First-principles data

Compound  Space group  Functional  Remark  Volume [Å³/atom]
zinc manganese antimonide ZnMnSb$_2$  P4/nmm, no. 129  GGA-PBEsol  not the ground state  20.5
ordered Ta$_{0.5}$Nb$_{0.5}$C  P$\bar{6}$m2, no. 187  GGA-PBE  -  11.2